Simulation summary

[r²SCAN] tetragonal Ba3Cl2In2O5 (001) surface (space group I4/mmm, tetragonal), top layer Cl, then Ba, from the bulk band edges: CBM depth below vacuum = 3.45 eV
[HSE06] CuGaTeS (space group I212121), (011) surface, ending in S over Ga, from the bulk band edges: IP = 5.67 eV
[HSE06] rhombohedral GaInO3 (space group R-3, rhombohedral), N on the O site (NO) (remark: further charges may be stable): (3+/2+) charge transition level above the VBM = 1.15 eV, (3+/2+) charge transition level below the CBM = 2.26 eV, (2+/+) charge transition level above the VBM = 1.47 eV, (2+/+) charge transition level below the CBM = 1.95 eV, (+/0) charge transition level above the VBM = 1.61 eV, donor ionization energy (+/0) = 1.81 eV
[r²SCAN+rVV10 with HSE06 band edges] monoclinic In2SSe2 (space group C2/m, monoclinic), S self-interstitial (S_i), growth conditions most conducive to defect formation (remark: further charges may be stable; The perfect crystal gains by a distortion that a defect or a carrier set off in another calculation, so it is probably unstable at 0 K, and these numbers are for the undistorted form): defect formation energy at mid-gap = 0.22 eV
[r²SCAN] wurtz-stannite Cu2HgSe4Si, paired Cu-on-Hg and Hg-on-Cu antisites, charge: 0: ΔE for site exchange of a nearby atom pair = 0.32 eV
[r²SCAN+rVV10] tetragonal Bi3O2S3 (space group I4/mmm, tetragonal), paired O-on-S and S-on-O antisites, charge: 0: ΔE for site exchange of a nearby atom pair = 1.98 eV
[HSE06] SrCd2As2 (space group P-3m1), (10-11) surface, ending in Cd over As, from the bulk band edges: CBM depth below vacuum = 3.08 eV
[r²SCAN+rVV10 with HSE06 band edges] CuInTe2 (space group I-42d), Mg on In's site: acceptor ionization energy (0/−) = 0.04 eV, (0/−) charge transition level below the CBM = 0.98 eV
[r²SCAN] CaF2 (space group Fm-3m), neutral Ca vacancy, Ca-rich: change in net magnetisation = 0.0 μB
[r²SCAN with HSE06 band edges] Zn2TeS (space group Cm), interstitial H, in the growth that favours it most: formation energy (charge +1, Fermi level at VBM) = 1.18 eV, formation energy (charge 0, Fermi level at VBM) = 2.66 eV, formation energy (charge -1, Fermi level at VBM) = 3.18 eV
[HSE06] AuSeO3 (space group P-1), (010) surface, ending in Se over O, from the bulk band edges: IP = 6.68 eV
[r²SCAN with HSE06 band edges] low clinoenstatite MgO3Si, Cl on the O site (ClO), crystallographic site 4e at (0.13, 0.02, 0.74), synthesis conditions most favoring the defect: formation energy (charge +1, Fermi level at VBM) = -1.31 eV, formation energy (charge 0, Fermi level at VBM) = 4.04 eV, formation energy (charge -1, Fermi level at VBM) = 9.47 eV
[r²SCAN] tetragonal CoIn3 (001) surface (space group P42/mnm, tetragonal), top layer In, then CoIn: direction-averaged surface stress (tensile positive) = 0.2 N/m
[r²SCAN] tetragonal CoCu2O2S2Sr2 (space group I4/mmm, tetragonal), neutral vacant Co site (VCo), μ_Co at the Co-rich limit: unrelaxed formation energy E_f = 2.31 eV, change in net magnetisation = 1 μB
[r²SCAN with HSE06 band edges] LaCuSe2 (space group P21/c), La vacancy, in the growth that favours it most: defect formation energy at mid-gap = 1.03 eV
[r²SCAN+rVV10] triclinic H4O12S3Sr (space group P-1, triclinic): hull distance = 0.0 meV/atom, cohesive energy per atom = 4.35 eV per atom, density = 2.71 g/cm³
[r²SCAN+rVV10] monoclinic CO3Tl2 (001) surface (space group C2/m, monoclinic), top layer O, then Tl: direction-averaged surface stress (tensile positive) = 0.1 N/m
[r²SCAN] C15 LuRh2 (space group Fd-3m), (100) surface, ending in 2 Rh over Lu: WF = 4.39 eV
[r²SCAN+rVV10] monoclinic AuBaScTe3 (10-1) surface (space group P21/m, monoclinic), top layer Ba, then Te, from the bulk band edges: IP = 2.68 eV
[HSE06] monoclinic K3Zr(SO4)F5·H2O (021) surface (space group P21/c, monoclinic), top layer H (out of K2FH), then O (out of OF), K, H, F (out of OF), OF, KOF, OF, K2F (out of K2FH) and S, from the bulk band edges: IP = 7.72 eV
[r²SCAN+rVV10] Rb3Sc2Cl9 (space group R-3c), (11-20) surface, ending in Rb2Cl2 over RbCl: direction-averaged surface stress (tensile positive) = 0.0 N/m
[r²SCAN with HSE06 band edges] orthorhombic BCuSe2 (space group Pna21, orthorhombic), B-on-Se antisite defect (BSe), Wyck. 4a, frac. coords. 0.11 0.14 0.61 (remark: further charges may be stable): (+/−) charge transition level above the VBM = 0.27 eV, (+/−) charge transition level below the CBM = 2.34 eV, (−/3−) charge transition level above the VBM = 1.79 eV, (−/3−) charge transition level below the CBM = 0.82 eV
[r²SCAN+rVV10 with HSE06 band edges] Ba2P2S6 (space group P21/c), interstitial H: ZPL position for electron capture by a center of charge 0 = 2.47 eV, lattice relaxation energy for electron capture by the 0 charge state = 1.74 eV, luminescence band maximum for radiative capture of an electron by the defect with charge 0 = 0.73 eV, PL FWHM (300 K, electron capture, initial charge 0) = 0.73 eV
[CCSD(T) embedded in RPA+] SiC, As migration by the interstitial mechanism, 4H, charge +1, unpaired electrons: 2 (remark: If the spin changes on the way, to 0 unpaired electrons, the barrier in HSE06 could be as low as 3.06 eV; The program warned of lost_moment; this method missed its lab check): migration energy barrier Em within the (0 0 1) plane = 2.92 eV